Simulation summary

When a Zr_{Al}-Ga_{Al} pair in wurtzite AlN (#186) (charge 0, spin 1/2, about Cs symmetry, nucleus: Al with 4 N at 1.85 to 1.90 Å, 3.25 Å from the atom with the most spin, mean of 2 alike) is calculated with HSE06 (remark: the isotropic part lacks core polarization), the principal ²⁷Al hyperfine value (smallest in size) is 4.04 MHz, the principal ²⁷Al hyperfine value (middle in size) is 5.05 MHz and the principal ²⁷Al hyperfine value (largest in size) is 6.63 MHz.